{"formula": "SrW₄O₁₂", "sg": "Im-3m, no. 229", "xc": "HSE", "computed band gap [eV]": 0.00}
{"formula": "chromium oxide trifluoride", "sg": "P4₁, no. 76", "xc": "r2SCAN+U", "net moment [μB/atom]": 0.20}